Simulation summary

CoCp2 adsorbed on bare Pt(111), coverage 0.94 per nm², intact; r²SCAN+rVV10 (remark: the program warned about an electronic state; at best metastable, as a reacted form is lower in r2SCAN+rVV10); shortest C(adsorbate)-Pt(surface) bond length: 2.32 Å; maximum adsorption-induced Co–C bond length change: 0.156 Å; largest adsorption-induced change in C-C bond length: 0.027 Å